DFT results

Task: estimate the LC-ωPBE-D3(BJ)/SMD//B3LYP-D4 result for F⁻ cleavage of the Si-O bond in Si(CF₃)(OH)₂-OSiH₃, a cluster model of a low-k film or silane monolayer, in aqueous solution (3 extra explicit H2O, [etchant] = 1 M, associative pathway) (remark: this method missed its lab check).
Answer: ΔG‡ at 25 °C (maximum rise in G from the reactants or any prior minimum) 81.1 kJ mol⁻¹ and log10(k_Eyring/s⁻¹) per bond at 25 °C with 1 mol/L etchant -1.4

Q: What does PBEsol on r2SCAN geometries give for vacancy-mediated Sn diffusion in orthorhombic IrSi (iridium monosilicide) (space group Pnma, #62) (substitutional on the Si site, paired with a Si vacancy, b < a < c setting) (remark: the same calculation in r2SCAN missed its lab check; an upper bound)?
A: The diffusion activation energy at constant vacancy concentration is 1.21 eV.

Q: What does rev-vdW-DF2 give for an ordered monolayer of the thiol C6H5F9S (R-SH → RS* + ½ H2, R = 1H,1H,2H,2H-perfluorohexyl) on clean RuAl(110) surface (remark: this kind of calculation missed its lab check; r2SCAN+rVV10's magnetism here may be an artefact)?
A: The grafting density giving the lowest per-molecule energy (of 2.28, 2.66 and 3.19) is 3.19 molecules/nm².

Task: estimate the r2SCAN+rVV10 result for polar orthorhombic (space group No. 29) HfO₂ with La on 6.25% of cation sites, compensating V_O on 1.56% and uncompensated V_O on 1.56% of O sites (σ = 0, Hf₃₀La₂O₆₂ SQS (one configuration), homogeneous P reversal through Pbcm, O anions traversing the metal planes) (remark: an electronic state is unsure).
Answer: saddle-point volume per cation site 32.91 Å3

Task: estimate the transition-state theory on ωB97M-V//r2SCAN+rVV10 result for the reaction O-H* + O-VOCl2* → (O)2VOCl* + HCl (later ligand exchange; following O-H* + VOCl3 → O-VOCl2* + HCl; the grafted V is bonded to one O of the surface) on OH-covered a-SiO₂ with 4.1 OH nm⁻² (in-plane supercell area 1.45 nm²) (remark: r2SCAN+rVV10 missed its lab check on barriers; one patch of a glass that a learned potential made).
Answer: log k (base 10, s⁻¹) relative to the beginning of the reaction pathway, T = 100 °C 2.2, log k (base 10, s⁻¹) relative to the beginning of the reaction pathway, T = 200 °C 4.2, log k (base 10, s⁻¹) relative to the beginning of the reaction pathway, T = 300 °C 5.4 and log k (base 10, s⁻¹) relative to the beginning of the reaction pathway, T = 400 °C 6.3

Task: estimate the B3LYP-D4/C-PCM with no outer waters result for [Ru(C₆H₄O₂)₃]³⁻ in aqueous solution (octahedral, doublet, ligand bound by 6 phenolic O; ligand, in any protonation state: catecholate).
Answer: ZPE 680.6 kJ mol⁻¹ and ruthenium coordination number (CN) 6

Q: What does r2SCAN+rVV10 give for a surface Cu atom (bonded to H and 8 Cu; level with the adsorbate-free surface's top heavy atom; one of 3 alike) beside the adsorbed product of the step N2H4 → NHNH2* + H* (N2H4 dissociates at a bond to H) on adsorbate-free Cu (100) facet (surface coverage 0.99 nm⁻²) (remark: the product may have lower forms)?
A: The bond length d(Cu-H) is 1.85 Å, the minimum bond distance r_min(Cu–Cu) is 2.43 Å and the longest Cu–Cu bond length is 2.59 Å.

Q: What does PBEsol on r2SCAN+rVV10 geometries give for Ce in place of Hf at the 180° domain wall on (010) in polar orthorhombic (Pca21) Hf0.5Zr0.5O2 (with the tetragonal pattern kept and the polar layers in register, cations ordered in planes that alternate along c, charge 0, defect at (0, 0, 0) of the non-polar parent's cell, one defect per 53 Å² of wall) (remark: not checked against measurements; the wall slides freely from some places)?
A: The defect–domain-wall binding energy (positive = attractive) is 0.266 eV.

Task: estimate the HSE06 result for a pair made of Si-site Al and Si-site P in zircon (ZrSiO₄) (lowest formation energy configuration for each q) (remark: not checked against measurements).
Answer: P_min (q = 0), lowest principal value of the elastic dipole tensor Pij (P > 0 for expansion) 3.5 eV, middle principal value of the elastic dipole tensor Pij at q = 0 (positive = expands the crystal) 3.5 eV and maximum eigenvalue of the elastic dipole tensor Pij for q = 0 (positive = expansive) 6.4 eV

Q: What does HSE06-D3(BJ)//r2SCAN+rVV10 give for the reaction HfH3* + F* + H2(g) → HfH4* + HF(g) at a top Hf atom (originally bonded to 6 F) on HfF4(-111) (1.78 nm² cell) (remark: not checked against measurements)?
A: The reaction energy of ligand uptake is 1.95 eV.

Q: What does r2SCAN on rescaled PBEsol geometries give for a free-standing 0.79 nm thick (0001) film of Co (space group P63/mmc) (4 atomic layers, with 9.6 H atoms/nm² adsorbed in an ordered layer on the top face, 300 K, current along [1-100]) (remark: not checked against measurements)?
A: The Sharvin conductance per width GSh/W at a Fermi-level offset of -0.2 eV is 9.68 G₀/nm, the Sharvin conductance per width GSh/W at a Fermi-level offset of -0.1 eV is 9.31 G₀/nm, the Sharvin conductance per width GSh/W at a Fermi-level offset of +0.1 eV is 10.0 G₀/nm and the Sharvin conductance per width GSh/W at a Fermi-level offset of +0.2 eV is 11.3 G₀/nm.

Task: estimate the r2SCAN ΔSCF result for an added Cl atom (bonded to 1 Ti at 2.48 Å and 2 Zr at 2.57 to 2.74 Å; 2.3 Å into the monoclinic ZrO2(010) from the electrode's outer plane) at interstitial Cl (2.3 Å into the monoclinic ZrO2(010) from the electrode's outer plane) in a stack of TiN(001)/m-ZrO₂(010)/TiN(001) stack with 5.5 extra O atoms per nm² (remark: atoms' shifts narrowly missed their lab check; one small model of the interface; the oxide's binding energies are probably too high).
Answer: Cl 2p3/2 core-electron binding energy (CEBE) from the Fermi level, with one-line calibration to experiment 198.62 eV

Q: What does r2SCAN+rVV10//rev-vdW-DF2 give for the reaction Ir(C2H4)2(acac)* → Ir(C2H4)(acac)* + C2H4* on Ir(111) precovered with 23.0 B per nm² (1.61 nm² cell, acac: acetylacetonate) (remark: the same calculation in rev-vdW-DF2 missed its lab check on clean surfaces' barriers; the layer has a lower arrangement that the search missed; the search may have missed a lower arrangement of the layer; DFT didn't follow the whole path; the clean surface's value is doubtful; it binds differently on the clean surface)?
A: The change in transition-state energy from the clean surface, with both energies relative to the gas is 0.84 eV.

Task: estimate the RPBE//r2SCAN+rVV10 result for the etch step *Al + *NH2 + HBr(g) → *Al-Br + NH3(g) (HBr turning NH2 into NH3; once the site has reacted with 1 HBr) on F/H-terminated AlN(101̄0) (one F per surface Al, one H per surface N) (A_cell = 0.93 nm²) (remark: not checked against measurements; a higher saddle may lie on the way; a lower path may exist; includes a rearrangement after desorption; includes the relief of any strain from the step before; the reference surface relaxed to a lower form; the saddle covers only a later part of the step).
Answer: overall reaction barrier, taken as the greatest climb from any state to a later one on the energy profile including desorption 3.26 eV

Task: estimate the LAK on r2SCAN geometries result for a Zn atom (bonded to 5 O; 3.40 Å from the defect) at interstitial H (charge -1; as H on metal; nearest metals Ga at 1.8 Å, In at 2.1 Å, Ga at 2.5 Å, Zn at 2.6 Å and Ga at 2.6 Å) in amorphous oxide with a metal composition of In:Ga:Zn = 1:3:2 (remark: such values missed their lab check; a learned potential made the glass; usually not the lowest form at this charge).
Answer: nuclear quadrupole coupling constant C_Q of ⁶⁷Zn 24.6 MHz

Q: What does HSE06 give for a pair made of Si-site Be and Si-site Be in 4H-silicon carbide (space group P6₃mc, #186) (lowest formation energy configuration for each q) (remark: not checked against measurements)?
A: The Ω_rel at q = 0 is -0.5 Å3, the dE_f/dε for biaxial strain in the (001) plane, tension positive, q = 0 is 89 meV/%, the strain derivative of the defect formation energy for uniaxial stress along [100] (tensile strain positive), charge state 0, minimum over defect orientations is 4 meV/% and the maximum ∂E_form/∂ε over orientations, uniaxial tension along [100] with lateral relaxation, charge state 0 is 65 meV/%.